DFT results

silver gallium selenide (101) (I$\bar{4}$2d) on top of CaNb$_{2}$O$_{4}$(100) (Pbcm)
functional: r2SCAN+rVV10
work of separation: 1.05 J/m²
shortest distance across: 2.69 Å
interface dipole: 0.76 eV

interface of Si$_{0.5625}$Ge$_{0.40625}$Sn$_{0.03125}$ with silicon, strained to Si (001)
functional: HSE06 + SOC
electron barrier from the first layer into the second: -0.130 eV
hole barrier from the first layer into the second: 0.534 eV
theoretical first layer's gap: 0.719 eV
theoretical second layer's gap: 1.123 eV

interface of aluminum antimonide with CdS$_{0.6875}$Se$_{0.125}$Te$_{0.1875}$, strained to GaSb (110)
functional: HSE06 + SOC
hole barrier from the first layer into the second: 1.203 eV
theoretical first layer's gap: 1.433 eV
theoretical second layer's gap: 1.400 eV

aluminum(100) (Fm$\bar{3}$m) on top of NdSF(001) (P4/nmm)
functional: r2SCAN+rVV10
remark: this method failed a lab check: work of separation
work of separation: 0.84 J/m²

ScRh$_{3}$(110) (Pm$\bar{3}$m) on top of CaPdF$_{6}$(01$\bar{1}$2) (R$\bar{3}$)
functional: r2SCAN+rVV10
remark: this method failed a lab check: work of separation
work of separation: 4.62 J/m²

copper monotelluride (001) (Pmmn) on top of aluminum fluoride (0001) (R$\bar{3}$c)
functional: r2SCAN+rVV10
shortest distance across: 3.27 Å
interface dipole: -0.01 eV

platinum(111) (Fm$\bar{3}$m) on top of ScPd$_{3}$(111) (Pm$\bar{3}$m)
functional: r2SCAN+rVV10
work of separation: 4.26 J/m²
shortest distance across: 2.77 Å
contact potential: 1.32 eV

magnesium hydride (100) (P4$_{2}$/mnm) on top of zirconia(111) (Fm$\bar{3}$m)
functional: r2SCAN+rVV10
work of separation: 1.26 J/m²
shortest distance across: 1.95 Å
interface dipole: -0.21 eV

chromium(110)/N-terminated Ti$_{3}$AlN(111) interface
functional: r2SCAN+rVV10
work of separation: 4.12 J/m²
work of adhesion (at most twice the metal's surface energy): 4.12 J/m²
contact angle: 72 degrees
spacing: 1.20 Å

PdSn4 on AlN(0001)
functional: r2SCAN
interface energy: 1.60 J/m²

cadmium tin phosphide (110) (I$\bar{4}$2d) on top of potassium azide (112) (I4/mcm)
functional: r2SCAN+rVV10
work of separation: 0.49 J/m²
shortest distance across: 2.30 Å
interface dipole: 2.28 eV

zinc sulfide (110) (F$\bar{4}$3m) covered by lead selenide (110) (Fm$\bar{3}$m)
functional: r2SCAN+rVV10 with HSE06 band edges
valence offset (film less substrate): 1.22 eV